Calculated properties

trigonal ordered W0.5Mo0.5Se1.75Te0.25 (space group No. 156) (under biaxial strain of +1% in the (0001) plane) was studied in PBE+D3(BJ), where its directional harmonic mean hole mass ⟨1/mh*⟩⁻¹ equals 1.132 m₀, its E(ε) − E(0) equals 2.600 meV per atom and its average in-plane stress (tensile positive) equals 2.109 GPa.
Within GFN1-xTB (tight binding), rhombohedral B6N5P (space group No. 155) (at 1 gigapascals) (remark: doubtful) is found to have a directional harmonic mean hole mass ⟨1/mh*⟩⁻¹ of 0.698 m₀.
Within PBEsol+D3(BJ), B6O (space group R-3m) (+1.6% uniaxial strain along [1-100]) (remark: doubtful) is found to have a directional harmonic mean hole mass ⟨1/mh*⟩⁻¹ of 0.535 m₀.
Within DFT-LDA, orthorhombic Sn2TiGeO8 (space group No. 35) is found to have a directional harmonic mean hole mass ⟨1/mh*⟩⁻¹ of 1.473 m₀.